unsupported 8-cation-layer (101) slab cleaved from ferroelectric o-HfO2 (Pca21), polar axis c, with 1 HF taken up on each face per 36 Å² cell by r²SCAN+rVV10 (remark: not checked against measurements) => average net cation charge from Bader analysis in cation layer 1, counted from the face with positive bound charge 2.64 e, average net cation charge from Bader analysis in cation layer 2, counted from the face with positive bound charge 2.65 e, average net cation charge from Bader analysis in cation layer 3, counted from the face with positive bound charge 2.66 e, average net cation charge from Bader analysis in cation layer 4, counted from the face with positive bound charge 2.66 e, average net cation charge from Bader analysis in cation layer 5, counted from the face with positive bound charge 2.67 e, average net cation charge from Bader analysis in cation layer 6, counted from the face with positive bound charge 2.67 e